Simulation summary

Task: estimate the PBEsol+D3(BJ) result for Al4S3Se3 in P2/m (+1.5% uniaxial strain along [100]) (remark: doubtful).
Answer: orientationally averaged effective hole mass (harmonic average) 0.460 m0

Q: What does r2SCAN give for Ba4Y2ScSbSe10 in Cm?
A: The orientationally averaged effective hole mass (harmonic average) is 2.404 m0.

Task: estimate the AM05 result for Sc2InN3 in Immm (-1.2% uniaxial strain along [100]) (remark: doubtful).
Answer: orientationally averaged effective hole mass (harmonic average) 0.587 m0

Task: estimate the PBE result for GeSi7C8 in P3m1 (+0.75% uniaxial strain along [0001]).
Answer: orientationally averaged effective hole mass (harmonic average) 0.608 m0, energy relative to the unstrained structure 0.925 meV atom⁻¹ and axial stress under uniaxial loading (tensile positive) 3.763 GPa

Task: estimate the PBEsol result for 39R-SiC in R3m (+1.5% biaxial strain in the (0001) plane).
Answer: orientationally averaged effective hole mass (harmonic average) 0.505 m0, energy relative to the unstrained structure 8.305 meV atom⁻¹ and mean in-plane stress σ∥ (positive = tensile) 8.394 GPa
In experiments on unstrained SiC (alpha, wurtzite, P63mc), the hole mass is 1 m_e (300 K).

Task: estimate the PBEsol result for W2MoO9 in Cmmm (-4.5% biaxial strain in the (010) plane) (remark: doubtful: the gap is so narrow that the bands may be inverted).
Answer: orientationally averaged effective hole mass (harmonic average) 1.805 m0

Q: What does LDA give for Ge2ZrTiO6 in P4mm?
A: The orientationally averaged effective hole mass (harmonic average) is 0.605 m0.

Q: What does PBEsol give for InGa3O6 in R3 (-0.75% uniaxial strain along [0001]) (remark: doubtful)?
A: The orientationally averaged effective hole mass (harmonic average) is 1.553 m0.

Q: What does PBE+D3(BJ) give for Zn3Sb2S2Cl8 in C2/m?
A: The orientationally averaged effective hole mass (harmonic average) is 1.473 m0.

Q: What does PW91 give for Cu3TeS3Cl in R3m (-0.8% biaxial strain in the (10-10) plane) (remark: doubtful)?
A: The orientationally averaged effective hole mass (harmonic average) is 0.922 m0.

Q: What does PBEsol give for Ga3Al4P2As5 in Cm (-1% biaxial strain in the (010) plane)?
A: The orientationally averaged effective hole mass (harmonic average) is 0.222 m0, the energy relative to the unstrained structure is 2.282 meV atom⁻¹ and the mean in-plane stress σ∥ (positive = tensile) is -1.601 GPa.

Q: What does PBE give for Zr3Si3N8 in Pm (remark: doubtful)?
A: The orientationally averaged effective hole mass (harmonic average) is 1.517 m0.